DFT results

formula & symmetry & case & method & result \\
\hline
MoCr3Al2C2 & P3m1, trigonal & - & DFT-PBEsol & density of states within about 0.2 eV of the Fermi level 0.752 states/eV per atom; shear modulus (Hill average) 140.0 GPa; Young's modulus (Hill average) 341.6 GPa; elastic constant C11 385.1 GPa; elastic constant C12 95.37 GPa; elastic constant C13 123.6 GPa \\
LaYSbBi & R3m, rhombohedral & uniaxial [11-20] strain of +1% & DFT-r2SCAN & density of states within about 0.2 eV of the Fermi level 0.105 states/eV per atom; energy relative to the unstrained cell 0.715 meV/atom; uniaxial stress, positive in tension 0.697 GPa \\
MgTaAg6 & P4/mmm, tetragonal & at the lattice parameters of MgTaPd6 & DFT-PBEsol & density of states within about 0.2 eV of the Fermi level 0.605 states/eV per atom \\
Sc3ZnC & Cmcm, orthorhombic & - & DFT-PBEsol & density of states within about 0.2 eV of the Fermi level 1.143 states/eV per atom \\
Zr6RuRh & I4/mmm & - & DFT (LDA) & density of states within about 0.2 eV of the Fermi level 1.033 states/eV per atom \\
CoPtNi2Si4 & Pm, monoclinic & - & BLYP & density of states within about 0.2 eV of the Fermi level 0.276 states/eV per atom \\
Mn3Fe & P6_3/mmc, hexagonal & - & DFT-HSE06 & density of states within about 0.2 eV of the Fermi level 0.814 states/eV per atom \\
delta-WN & P-6m2 & - & SCAN & density of states within about 0.2 eV of the Fermi level 0.504 states/eV per atom; mean Fermi velocity 7.230 10⁵ m/s \\
InS & F-43m & at 1.5 GPa & DFT-r2SCAN & density of states within about 0.2 eV of the Fermi level 0.595 states/eV per atom; mean Fermi velocity 4.555 10⁵ m/s; enthalpy relative to the I4/mmm structure 413.7 meV/atom \\
Rh3Te4 & R-3m, rhombohedral & - & rev-vdW-DF2 & density of states within about 0.2 eV of the Fermi level 0.777 states/eV per atom \\
lanthanum disilicide & I4_1/amd, tetragonal & at the lattice parameters of YSi2 & DFT (LDA) & density of states within about 0.2 eV of the Fermi level 0.481 states/eV per atom \\
VPt3 & P6_3/mmc, hexagonal & non-spin-polarized & DFT-HSE06 & density of states within about 0.2 eV of the Fermi level 0.834 states/eV per atom; energy relative to the ferromagnetic start 288.9 meV per V atom \\